Computed values

According to PBEsol, the (100) surface of AuAg5Zn6 in C2/m (6.8 Å film) has a surface energy per unit area of 1.00 J/m^2.
At the HSE06 level, neutral Si$_{\mathrm{i}}$ in Pt$_{7}$ZnSi$_{2}$ in I4/mmm, tetragonal (30-atom cell) shows a DOS near E$_{F}$ (about ±0.4 eV) of 0.273 states/eV per atom.
At the r²SCAN+SOC level, Cd substituting for Mg in MgYAu2 in Fm-3m (1 in 8) shows a DOS near E$_{F}$ (about ±0.4 eV) of 0.465 states/eV per atom.
At the optB88-vdW level, Sb substituting for As in SrRh6GeAs3 in P-6m2 (1 in 9) (remark: doubtful: it includes the strain energy of another functional's geometry) shows an energy of substitution of 0.41 eV.
According to r2SCAN, Si$_{\mathrm{As}}$ (site 2 of 3) in ordered AlP$_{0.25}$As$_{0.75}$ in P3m1, trigonal (1 in 12) has an energy of substitution of 2.40 eV.
At the PBEsol level, neutral V$_{\mathrm{Mg}}$ in MgCdZn$_{2}$O$_{4}$ in I$\bar{4}$, tetragonal (32-atom cell, from the pure elements) shows a defect formation energy of 7.95 eV.
At the r2SCAN level, a (110) slab of V$_{3}$W$_{3}$N$_{4}$ in P4mm, tetragonal (8.2 Å film) shows a work function of 3.55 eV.
According to rVV10, Se$_{\mathrm{I}}$ (2-fold site) in PtPbBi$_{6}$I$_{12}$ in R$\bar{3}$, rhombohedral (1 in 24) has a calculated widest band gap in the vicinity of the Fermi level of 0.787 eV and a calculated HOMO-LUMO gap of 0.000 eV.
At the SevenNet-l3i5 (machine-learned potential) level, Al$_{\mathrm{Zn}}$ (5-fold site) in CaPdZn$_{2}$Ge in C2, monoclinic (1 in 10) shows an energy of substitution of -0.36 eV.
According to LDA, a (010) slab of PbO in P2$_{1}$2$_{1}$2$_{1}$, orthorhombic (8.2 Å film) (remark: doubtful: it includes the strain energy of another functional's geometry) has a surface energy per unit area of 0.48 J/m^2.
At the vdW-DF-C09 level, half-Heusler TiNiSb (remark: doubtful: it includes the strain energy of another functional's geometry) shows a formation energy per atom of -0.44 eV/atom.
At the rev-vdW-DF2 level, Ru$_{6}$GaGe in P$\bar{6}$m2, hexagonal (remark: doubtful: the average over energy may be far from the value at the Fermi level itself, and can even change the other way) shows a DOS near E$_{F}$ (about ±0.4 eV) of 1.363 states/eV per atom.
At the r²SCAN+SOC level, the (100) surface of beta-MoB in Cmcm (9.4 Å film) shows a DOS near E$_{F}$ (about ±0.2 eV) of 0.510 states/eV per atom.
At the r2SCAN level, TaRhSi in Pnma, orthorhombic shows a formation energy per atom of -0.89 eV/atom.
At the r2SCAN level, a (100) slab of NaAlSi in P4/nmm, tetragonal (12.3 Å film) shows a calculated E$_{g}$^dir of 0.238 eV.
According to HSE06, neutral Ti$_{\mathrm{Al}}$ in TiAlTa$_{2}$C$_{4}$ in P2/m, monoclinic (32-atom cell, from the pure elements) (remark: doubtful: it includes the strain energy of another functional's geometry) has a defect formation energy of -2.91 eV.
At the HSE06 level, TiV5 in Cmmm shows a calculated VBM–CBM gap of 0.00 eV.
According to BEEF-vdW, neutral V$_{\mathrm{Mg}}$ in MgMn$_{2}$Cl$_{6}$ in C2/m, monoclinic (36-atom cell) (remark: not the ground state) has a net spin magnetic moment per cell of 38 μ_B and a maximum local spin moment of 4.479 μ_B.
According to r²SCAN+D4, a neutral H interstitial in Ga9NAs8 in P31m (36-atom cell, from the pure elements) has a defect formation energy of 0.58 eV.
At the HSE06 level, the (11-20) surface of Co2NiCu in P3m1 (3.7 Å film) (remark: doubtful) shows a work function of 4.17 eV.
According to MACE-MPA-0 (machine-learned potential), Cd$_{6}$Zn$_{6}$S$_{9}$TeSe$_{2}$ in P31m, trigonal has a formation energy per atom of -0.67 eV/atom.
According to PBEsol, a neutral Ge-on-Sn antisite in BaSn2Ge2 in I4/mmm (25-atom cell, from the pure elements) has a defect formation energy of 0.19 eV.
At the HSE06 level, ordered Sc$_{0.625}$Al$_{0.375}$N in Pmmm, orthorhombic shows a formation energy per atom of -1.73 eV/atom.
At the HSE06 level, neutral V$_{\mathrm{Ba}}$ (site 1 of 2) in Ba$_{2}$AgCu in R3m, rhombohedral (28-atom cell) shows a DOS near E$_{F}$ (about ±0.4 eV) of 0.634 states/eV per atom.
According to PBEsol, Cl$_{\mathrm{S}}$ (site 4 of 4) in W$_{3}$MoS$_{4}$Se$_{2}$Te$_{2}$ in P3m1, trigonal (1 in 16) (remark: doubtful: it includes the strain energy of another functional's geometry) has an energy of substitution of 1.52 eV.
According to r2SCAN, Pb$_{\mathrm{Sb}}$ in CaPt$_{7}$Sb$_{2}$P$_{2}$ in I4/mmm, tetragonal (1 in 4) has a lattice parameter a of 3.937 Å, a cell length c of 29.41 Å, an average bond length at the dopant site (5 nearest neighbors) of 2.818 Å and a relative change in volume per atom of 0.578 %.
At the HISS level, a (11$\bar{2}$0) slab of YNbN$_{2}$ in P6$_{3}$/mmc, hexagonal (7.9 Å film) (remark: doubtful) shows an EA of 3.00 eV.
At the PBEsol level, a (110) slab of FeBiO$_{4}$ in I4$_{1}$md, tetragonal (9.7 Å film) (remark: doubtful: the gap is so narrow that the bands may be crossed or inverted) shows a calculated VBM–CBM gap of 0.07 eV.
At the HSE12 level, ZrNbAlC in P$\bar{3}$m1, trigonal shows a DOS near E$_{F}$ (about ±0.4 eV) of 0.263 states/eV per atom.
At the PBEsol level, a (100) slab of La$_{2}$AgSn$_{2}$ in P4/mbm, tetragonal (11.4 Å film) shows a DOS near E$_{F}$ (about ±0.2 eV) of 0.834 states/eV per atom.
At the PET-MAD-S 1.6 (machine-learned potential) level, PdAuCuSn$_{4}$ in P2/m, monoclinic shows an isotropic shear modulus μ (Hill approximation) of 25.54 GPa, a VRH-averaged elastic modulus E of 69.35 GPa, a highest Γ-point phonon frequency of the simulation cell of 209.1 cm-1, a mixing enthalpy with respect to R$\bar{3}$m Pd$_{2}$CuSn$_{4}$ and R$\bar{3}$m Au$_{2}$CuSn$_{4}$ of -3.513 meV per atom, a Poisson's ratio (Voigt–Reuss–Hill average) of 0.358 and a polycrystalline longitudinal sound velocity of 3.545 km/s.
At the HSE06 level, Sb$_{\mathrm{S}}$ (site 1 of 2) in a sheet of TiS$_{2}$I$_{2}$ (1 in 12) (remark: doubtful) shows an ionization energy of 5.64 eV.